Computed values

[hybrid DFT (HSE06)] TiHfLi4Na4O8 in P-1, No. 2: calculated E_g (direct) = 4.524 eV